First-principles data

Sc2Ni6Ge [C2/m], (11-2) surface, no spin by r²SCAN => vacuum work function 4.33 eV
orthorhombic La2PdCu3(113) [No. 69] by r²SCAN => vacuum work function 3.06 eV
orthorhombic Ni5Al6(001) [No. 71], no spin by r²SCAN => vacuum work function 4.77 eV
orthorhombic Nb3GaSi(021) [No. 65] by r²SCAN => vacuum work function 4.20 eV
hexagonal Co2AsTe2(0001) [No. 194], no spin by r2SCAN+rVV10 => vacuum work function 4.88 eV
SmNi2Sn2 [P4/nmm], (103) surface, no spin by r²SCAN => vacuum work function 4.13 eV
rhombohedral Tb5Se4(10-17) [No. 166] by r²SCAN => vacuum work function 2.95 eV
orthorhombic FeNi2(013) [No. 71] by r²SCAN => vacuum work function 4.94 eV
orthorhombic VCr2C(112) [No. 63], no spin by r²SCAN => vacuum work function 4.54 eV
orthorhombic Ca2AuZn5(132) [No. 63] by r²SCAN => vacuum work function 3.58 eV
orthorhombic HfMoTc(001) [No. 74] by r²SCAN => vacuum work function 3.88 eV
cubic Ta2MoIr(331) [No. 225] by r²SCAN => vacuum work function 4.47 eV
ZrSn2 [P6222], (11-21) surface by r²SCAN => vacuum work function 4.07 eV
monoclinic rhodium silicide(10-2) [No. 14] by r²SCAN => vacuum work function 4.80 eV
tetragonal ThMn2Si2(112) [No. 139] by r²SCAN => vacuum work function 4.06 eV
MnP-type PdGe [Pnma], (101) surface by GGA-PBEsol => vacuum work function 4.80 eV
tetragonal La2SnTe(105) [No. 141] by r²SCAN => vacuum work function 3.36 eV
monoclinic FeCo4Al(11-2) [No. 12] by r²SCAN => vacuum work function 4.78 eV
SrNi2Ir3 [P6/mmm], (21-30) surface, no spin by r²SCAN => vacuum work function 3.65 eV
tetragonal Ta3In(110) [No. 123] by r²SCAN => vacuum work function 4.79 eV
Y2Pd5Ga5 [Pmmm], (012) surface by r²SCAN => vacuum work function 3.69 eV
Ta3AlC [Cmcm], (010) surface by r²SCAN => vacuum work function 4.32 eV
orthorhombic YRu2SiC(110) [No. 63] by r²SCAN => vacuum work function 3.22 eV
orthorhombic Sc5As4Te(105) [No. 71] by LDA => vacuum work function 4.12 eV